{"compound": "Ag1 Ge1 Li4", "space_group": "Cmcm", "method": "r²SCAN", "interband ε2 (0.5 eV)": 31, "interband ε2 (0.75 eV)": 19, "interband ε2 (1 eV)": 25, "interband ε2 (1.25 eV)": 24, "interband ε2 (1.5 eV)": 21, "interband ε2 (2 eV)": 15}
{"compound": "Au5 Mn1 Pd2", "space_group": "Pbam", "method": "r²SCAN", "largest spin moment within a sphere [μB]": 4.32, "mean spin splitting in the top 1 eV of filled states [eV]": 0.030, "mean spin splitting in the bottom 1 eV of empty states [eV]": 0.077, "largest spin polarisation of a current [%]": 6, "best other order less best altermagnet [meV per magnetic atom]": 3.9}
{"compound": "C14H10O4N2", "space_group": "P-1", "method": "r2SCAN+rVV10", "elastic constant (C24) [GPa]": 32.2, "elastic constant (C25) [GPa]": 16.4, "elastic constant (C26) [GPa]": 13.1, "elastic constant (C34) [GPa]": 70.2, "elastic constant (C35) [GPa]": 35.9, "elastic constant (C36) [GPa]": 29.8}
{"compound": "WSb3(PO4)6", "space_group": "R3", "method": "r2SCAN+U", "field gradient Vzz (W) [×10²¹ V/m²]": 1.57, "field gradient's asymmetry (W)": 0.00}
{"compound": "Cs4 Nb3 O17 Si4", "space_group": "C2/m", "method": "r²SCAN", "field gradient Vzz (Si) [×10²¹ V/m²]": 2.26, "field gradient's asymmetry (Si)": 0.58}
{"compound": "Al1 Fe1 Mg30 O32", "space_group": "P4/mmm", "method": "r2SCAN+U", "gap slope with pressure [meV/GPa]": 45.0, "calculated gap slope with log volume [eV]": -7.53, "hydrostatic bulk modulus [GPa]": 167}
{"compound": "Sr5PbO6", "space_group": "C2/m", "method": "r2SCAN shifted to the HSE06 gap", "refractive index at long wavelengths": 2.03, "electronic permittivity": 4.12, "refractive index at 589 nm": 2.10, "birefringence at long wavelengths": 0.002, "birefringence at 589 nm": 0.003, "Abbe number": 21}
{"compound": "Pb2 Se6 Tl2 U1", "space_group": "C2/m", "method": "r2SCAN+rVV10 shifted to the HSE06 gap", "calculated onset above band gap [eV]": 0.40, "onset of direct absorption at 10 per μm [eV]": 2.41, "direct absorption at 589 nm [per μm]": 0.43, "efficiency of an ideal solar cell 0.5 μm thick by direct absorption [%]": 16.4}
{"compound": "C1 Fe2 Si1 Th1", "space_group": "Cmcm", "method": "r²SCAN", "field gradient Vzz (Si) [×10²¹ V/m²]": -0.82, "field gradient's asymmetry (Si)": 0.17, "field gradient Vzz (C) [×10²¹ V/m²]": -1.39, "field gradient's asymmetry (C)": 0.31}
{"compound": "Ba2HgS3", "space_group": "Pnma", "method": "r2SCAN+rVV10", "electrons per atom (filled shells, Ba 5p)": 6.0, "band centre from the valence band top (filled shells, Ba 5p) [eV]": -11.96, "electrons per atom (filled shells, Hg 5d)": 9.9, "band centre from the valence band top (filled shells, Hg 5d) [eV]": -6.32, "electrons per atom (filled shells, S 3p)": 5.3, "band centre from the valence band top (filled shells, S 3p) [eV]": -1.42}
{"compound": "Cr1 O8 P2 Tl1", "space_group": "R-3", "method": "r²SCAN", "mean spins with what they induce (Cr) [μB]": 1}
{"compound": "Cu5 Mg6 Pt1", "space_group": "Cmmm", "method": "r²SCAN", "plasma frequency [eV]": 7.30, "rms Fermi velocity [×10⁵ m/s]": 10.2, "resistivity times mean free path [×10⁻¹⁶ Ω m²]": 9.71, "lowest plasma frequency [eV]": 7.04, "highest plasma frequency [eV]": 7.53, "resistivity times mean free path along best axis [×10⁻¹⁶ Ω m²]": 9.24}